compound	case	functional	remark	result
amorphous Hf-Y-O-N (cation ratio Hf:Y = 60:40, N/(N+O) = 0.42)	-	r²SCAN with HSE06's shift	a learned potential made the glass	calculated optical band gap (Tauc) 3.322 eV; refractive index (633 nm) 2.333
amorphous LaO (atomic ratio La:O = 40:60)	hafnium on the lanthanum site, site-averaged, E<sub>F</sub> at VBM, referenced to hcp Hf and dhcp La	r2SCAN	the same calculation in HSE06 failed its lab check; a learned potential made the glass	defect formation energy (q = +1) -2.74 eV; defect formation energy (q = 0) 0.51 eV; defect formation energy (q = -1) 3.89 eV
amorphous Al45Si30Y25 oxynitride with 12% N	-	r²SCAN+rVV10	a learned potential made the glass	minimum thermal conductivity at room temperature (Cahill-Pohl model) 1.2 W/(m·K); high-temperature limit of the Cahill-Pohl minimum thermal conductivity 1.5 W/(m·K); longitudinal sound velocity v<sub>l</sub> 6.83 km/s; shear wave velocity 3.67 km/s
amorphous HfNbLaTiO<sub>x</sub> (Hf:Nb:La:Ti = 52:20:14:14)	-	r²SCAN+rVV10	a learned potential made the glass	density 7.274 g/cm³; E-modulus 123.616 GPa; mean coordination of the cations 6.357; mean bond length 2.129 Å; formation energy E<sub>f</sub> -3.507 eV per atom
amorphous Ge–As–Se (22 at.% Ge, 44 at.% As and 34 at.% Se)	-	r²SCAN+rVV10	a learned potential made the glass	density 4.578 g/cm³; E-modulus 25.025 GPa; average atomic coordination 2.877; mean bond length 2.446 Å; formation energy E<sub>f</sub> -0.032 eV per atom
amorphous ZrAlO (atomic ratio Zr:Al:O = 18.2:18.2:63.6)	arsenic on the aluminum site	HSE06	this method failed its lab check; a learned potential made the glass	site-to-site standard deviation of the ε(+2/+1) transition level relative to the valence band maximum 0.44 eV; site-to-site standard deviation of the ε(+1/0) transition level relative to the valence band maximum 0.35 eV; site-to-site standard deviation of the ε(0/-1) transition level relative to the valence band maximum 0.46 eV; site-to-site standard deviation of the ε(+2/0) transition level relative to the valence band maximum 0.24 eV
amorphous YO (atomic ratio Y:O = 40:60)	arsenic on the yttrium site, avg. over sites	HSE06	this method failed its lab check; a learned potential made the glass	effective correlation energy U for charge state +1 -1.47 eV; effective correlation energy U for charge state 0 2.50 eV
amorphous SiKO<sub>x</sub> (Si:K = 77:23)	-	r²SCAN+rVV10	a learned potential made the glass	minimum thermal conductivity at room temperature (Cahill-Pohl model) 0.85 W/(m·K); high-temperature limit of the Cahill-Pohl minimum thermal conductivity 0.93 W/(m·K); longitudinal sound velocity v<sub>l</sub> 4.85 km/s; shear wave velocity 2.85 km/s